DFT results

Compound	Symmetry	Case	Method	Result
hafnium triselenide	#11	Si replacing Se (site 1 of 3), 2.78% Si-doped	r2SCAN+rVV10	lattice constant a 5.329 Å; lattice constant b 3.725 Å; lattice constant c 9.450 Å; mean distance from the doped site to its nearest neighbour 2.239 Å; change in volume per atom -1.571 %
Al3 Co1 Ni1 Ru1	#99	Sn replacing Al (next to 6 Al, 4 Co and 4 Ni), 1-in-12 replacement	PBEsol	lattice constant a 2.956 Å; lattice constant c 8.523 Å; mean distance from the doped site to its 14 nearest neighbours 2.713 Å; change in volume per atom 2.400 %
Ba2 O6 Sc1 Zr1	#225	C replacing O, 1-in-18 replacement	r2SCAN	lattice constant a 8.465 Å; mean distance from the doped site to its 2 nearest neighbours 1.302 Å; change in volume per atom 2.402 %
CuAlTe2	I-42d	Cr substituting for Al, 1 in 8	r2SCAN	lattice constant a 6.053 Å; lattice constant c 11.97 Å; mean distance from the doped site to its 4 nearest neighbours 2.664 Å; change in volume per atom 0.087 %